With r2SCAN, we obtain for Sr2Pd6Si (R-3m) an E<sub>form</sub> of -0.71 eV atom⁻¹. Calculations on La8YMg2 (C2/m) with r2SCAN yield an E<sub>form</sub> of -0.01 eV atom⁻¹. With r2SCAN+rVV10, we obtain for C17H13ClCuN2O6 (P-1) an E<sub>form</sub> of -0.12 eV atom⁻¹. Calculations on Pu2C3-type Lu<sub>2</sub>C<sub>3</sub> with r2SCAN yield an E<sub>form</sub> of -0.37 eV atom⁻¹. Calculations on C<sub>11</sub>H<sub>16</sub>NO<sub>5</sub>P (P2<sub>1</sub>) with r2SCAN+rVV10 yield an E<sub>form</sub> of -0.49 eV atom⁻¹. With r2SCAN+rVV10, we obtain for KCuAm<sub>2</sub>Se<sub>4</sub> (Cmcm) an E<sub>form</sub> of -1.53 eV atom⁻¹. With r2SCAN, we obtain for RbEr<sub>2</sub>Cu<sub>3</sub>S<sub>5</sub> (Cmcm) an E<sub>form</sub> of -1.46 eV atom⁻¹. With r2SCAN, we obtain for HfTiSnC (P-6m2) an E<sub>form</sub> of -0.80 eV atom⁻¹. Calculations on C<sub>22</sub>H<sub>12</sub>S<sub>4</sub> (P-1) with r2SCAN+rVV10 yield an E<sub>form</sub> of 0.07 eV atom⁻¹. Calculations on V4Pd (Fmmm) with r2SCAN yield an E<sub>form</sub> of -0.09 eV atom⁻¹. Calculations on CrNb<sub>4</sub>C<sub>2</sub>S<sub>4</sub> (P2/m) with r2SCAN yield an E<sub>form</sub> of -1.03 eV atom⁻¹. Calculations on Sr2Au7Sn (P-4m2) with r2SCAN yield an E<sub>form</sub> of -0.52 eV atom⁻¹. With r2SCAN, we obtain for NbCo<sub>3</sub> (R-3m) an E<sub>form</sub> of -0.02 eV atom⁻¹. When NbCo3 (phase not stated) is measured, the formation enthalpy is -14.1 kcal/mol (298 K). With r2SCAN, we obtain for YPd6Zn6 (Immm) an E<sub>form</sub> of -0.59 eV atom⁻¹. Calculations on BiCuO(AsO4) (P-1) with r2SCAN+U yield an E<sub>form</sub> of -1.33 eV atom⁻¹. Calculations on Fr<sub>2</sub>PdPo<sub>2</sub> (Immm) with r2SCAN+rVV10 yield an E<sub>form</sub> of -0.75 eV atom⁻¹. With r2SCAN, we obtain for Pd<sub>3</sub>Ag<sub>7</sub> (C2/m) an E<sub>form</sub> of -0.07 eV atom⁻¹. Calculations on TaNiPd6 (I4/mmm) with r2SCAN yield an E<sub>form</sub> of -0.30 eV atom⁻¹. With r2SCAN, we obtain for K<sub>3</sub>Li<sub>2</sub>GaF<sub>9</sub> (P-3m1) an E<sub>form</sub> of -2.88 eV atom⁻¹. With r2SCAN, we obtain for V<sub>5</sub>Ni<sub>4</sub>Pt (P4/mmm) an E<sub>form</sub> of -0.24 eV atom⁻¹. Calculations on Li3NdSe3 (R-3) with r2SCAN yield an E<sub>form</sub> of -1.70 eV atom⁻¹. Calculations on Sc<sub>4</sub>AuC<sub>3</sub> (P6<sub>3</sub>/mmc) with r2SCAN yield an E<sub>form</sub> of -0.57 eV atom⁻¹. With r2SCAN, we obtain for BaNiZn<sub>2</sub>Ga (P4/mmm) an E<sub>form</sub> of -0.28 eV atom⁻¹. Calculations on NaUVO6 (P21/c) with r2SCAN yield an E<sub>form</sub> of -2.85 eV atom⁻¹.